First-principles data

| compound | space group | method | net magnetic moment [μB/atom] |
|---|---|---|---|
| Sr7Pt3 | P63mc | GGA-PBE | 0.00 |
| Be16C3N7 | R-3m, no. 166 | r2SCAN meta-GGA | 0.00 |
| PtSeCl | C2/m | r2SCAN+rVV10 | 0.00 |
| K2TiIrO6 | Fm-3m, no. 225 | r2SCAN+U | 0.00 |
| PbNi(SeO3)2 | Cmc2_1, no. 36 | GGA-PBE | 0.00 |
| BaThCl6 | P4_2/m, no. 84 | r2SCAN+rVV10 | 0.00 |
| Sr2Pd3O8 | C2/m, no. 12 | GGA-PBE | 0.00 |
| Eu2H(BO3) | C2/m, no. 12 | r2SCAN+rVV10 | 2.00 |